Simulation summary

the insertion of GeClBr into H3C-SiH3 was studied in CCSD(T) at the basis limit, where its insertion barrier ΔE‡ equals 162.04 kJ mol⁻¹, its product energy relative to separated reactants equals -56.13 kJ mol⁻¹ and its singlet–triplet gap of the inserting species equals 258.27 kJ mol⁻¹.
Within CCSD(T) (Psi4, basis: cc-pV(T+d)Z), H₃C-SiH₃ bond activation by insertion of Al(OH) is found to have an insertion barrier ΔE‡ of 179.67 kJ mol⁻¹.
Within MP2 (Psi4), H₃Si-OH bond activation by insertion of Al(SiH₃) is found to have an insertion barrier ΔE‡ of -0.48 kJ mol⁻¹.
Within CCSD(T) (PySCF, basis: cc-pV(T+d)Z, threshold: 3e-05), the insertion of SiCl2 into H3Si-SnH3 is found to have an insertion barrier ΔE‡ of 71.08 kJ mol⁻¹.
H₃Ge-OSiH₃ bond activation by insertion of BF was studied in r2SCAN (PySCF), where its insertion barrier ΔE‡ equals 3.63 kJ mol⁻¹.
Within CCSD(T) at the basis limit, H₃Si–Cl bond activation via SiH(OH) insertion is found to have an insertion barrier ΔE‡ of 21.72 kJ mol⁻¹ and a product energy relative to separated reactants of -187.58 kJ mol⁻¹.
Within CCSD(T) at the basis limit, the insertion of Al(SiH3) into H3Si-SiH2F is found to have an insertion barrier ΔE‡ of 18.77 kJ mol⁻¹ and a product energy relative to separated reactants of -121.49 kJ mol⁻¹.
Within CCSD(T) at the basis limit, the insertion of B(OH) into H3Si-SnH3 is found to have an insertion barrier ΔE‡ of 53.01 kJ mol⁻¹, a product energy relative to separated reactants of -157.24 kJ mol⁻¹ and a singlet–triplet gap of the inserting species of 299.75 kJ mol⁻¹.
H₃C-SiH₃ bond activation by insertion of Ge(CH₃)₂ was studied in CCSD(T) at the basis limit, where its insertion barrier ΔE‡ equals 77.93 kJ mol⁻¹ and its product energy relative to separated reactants equals -143.81 kJ mol⁻¹.
Within CCSD(T) (Psi4, basis: cc-pV(T+d)Z), the insertion of Al(CH3) into H3Si-SiH2OH is found to have an insertion barrier ΔE‡ of 67.78 kJ mol⁻¹.
H₃C-GeH₃ bond activation by insertion of BBr was studied in CCSD(T) at the basis limit, where its insertion barrier ΔE‡ equals 112.40 kJ mol⁻¹, its product energy relative to separated reactants equals -275.21 kJ mol⁻¹ and its singlet–triplet gap of the inserting species equals 227.57 kJ mol⁻¹.
FH₂Si-NH₂ bond activation by insertion of GaH was studied in CCSD(T) at the basis limit, where its insertion barrier ΔE‡ equals 74.95 kJ mol⁻¹ and its product energy relative to separated reactants equals -40.73 kJ mol⁻¹.
the insertion of Al(SiH3) into H3Si-SiH2OH was studied in ωB97M-V (Psi4), where its insertion barrier ΔE‡ equals 8.71 kJ mol⁻¹.
ClH₂Si–F bond activation via AlF insertion was studied in CCSD(T) (Psi4, jul-cc-pV(D+d)Z), where its insertion barrier ΔE‡ equals 83.78 kJ mol⁻¹.
Within CCSD(T) (PySCF, basis: cc-pV(T+d)Z), the insertion of SiH2 into H3Si-OSiH3 is found to have an insertion barrier ΔE‡ of -17.79 kJ mol⁻¹.
Within MP2 (PySCF), the insertion of BCl into H3Si-SiH3 is found to have an insertion barrier ΔE‡ of 54.89 kJ mol⁻¹.
Within ωB97M-V (PySCF, def2-TZVPD), H₃Si-SnH₃ bond activation by insertion of SiHCl is found to have an insertion barrier ΔE‡ of 5.57 kJ mol⁻¹.
H₃C-SiH₃ bond activation by insertion of GaF was studied in CCSD(T) at the basis limit, where its insertion barrier ΔE‡ equals 232.83 kJ mol⁻¹ and its product energy relative to separated reactants equals 13.45 kJ mol⁻¹.
Within CCSD(T) at the basis limit, H₃Si-SiH₂F bond activation by insertion of Al(CH₃) is found to have an insertion barrier ΔE‡ of 58.48 kJ mol⁻¹ and a product energy relative to separated reactants of -105.99 kJ mol⁻¹.
Within CCSD(T) at the basis limit, the insertion of Al(SiH3) into H3Si-SiH2CH3 is found to have an insertion barrier ΔE‡ of 26.31 kJ mol⁻¹ and a product energy relative to separated reactants of -122.40 kJ mol⁻¹.
Within CCSD(T) (PySCF, basis: cc-pV(T+d)Z, threshold: 3e-05), the insertion of SiF2 into H3Si-OH is found to have an insertion barrier ΔE‡ of 31.19 kJ mol⁻¹.
Within CCSD(T) at the basis limit, H₃Si-OCH₃ bond activation by insertion of Al(CH₃) is found to have an insertion barrier ΔE‡ of -3.70 kJ mol⁻¹ and a product energy relative to separated reactants of -163.31 kJ mol⁻¹.
H₃C-SiH₃ bond activation by insertion of BCl was studied in CCSD(T) at the basis limit, where its insertion barrier ΔE‡ equals 99.85 kJ mol⁻¹, its product energy relative to separated reactants equals -241.53 kJ mol⁻¹ and its singlet–triplet gap of the inserting species equals 247.59 kJ mol⁻¹.
H₃Si-SiH₃ bond activation by insertion of SnClBr was studied in CCSD(T) at the basis limit, where its insertion barrier ΔE‡ equals 143.38 kJ mol⁻¹ and its product energy relative to separated reactants equals -28.84 kJ mol⁻¹.
Within CCSD(T) at the basis limit, H₃CH₂Si–Cl bond activation via BF insertion is found to have an insertion barrier ΔE‡ of 63.82 kJ mol⁻¹ and a product energy relative to separated reactants of -163.74 kJ mol⁻¹.
H₃Si-SiH₃ bond activation by insertion of AlCl was studied in CCSD(T) at the basis limit, where its insertion barrier ΔE‡ equals 134.00 kJ mol⁻¹, its product energy relative to separated reactants equals -65.06 kJ mol⁻¹ and its singlet–triplet gap of the inserting species equals 290.86 kJ mol⁻¹.
Within CCSD(T) (Psi4, basis: cc-pV(T+d)Z), H₃Si-PH₂ bond activation by insertion of SiH₂ is found to have an insertion barrier ΔE‡ of -5.97 kJ mol⁻¹.
Within CCSD(T) (Psi4, basis: cc-pV(T+d)Z), H₃Si-SiH₃ bond activation by insertion of CF(OH) is found to have an insertion barrier ΔE‡ of 72.92 kJ mol⁻¹.
H₃C-SiH₃ bond activation by insertion of Al(NH₂) was studied in CCSD(T) at the basis limit, where its insertion barrier ΔE‡ equals 151.88 kJ mol⁻¹, its product energy relative to separated reactants equals -95.62 kJ mol⁻¹ and its singlet–triplet gap of the inserting species equals 251.27 kJ mol⁻¹.
Within CCSD(T) at the basis limit, H₃Si-SH bond activation by insertion of AlF is found to have an insertion barrier ΔE‡ of 89.87 kJ mol⁻¹ and a product energy relative to separated reactants of -116.11 kJ mol⁻¹.
the insertion of SiHBr into H3Si-SnH3 was studied in ωB97M-V (PySCF, def2-TZVPD), where its insertion barrier ΔE‡ equals 4.65 kJ mol⁻¹.
the insertion of GeH(NH2) into H3Si-Cl was studied in CCSD(T) at the basis limit, where its insertion barrier ΔE‡ equals 61.04 kJ mol⁻¹ and its product energy relative to separated reactants equals -77.69 kJ mol⁻¹.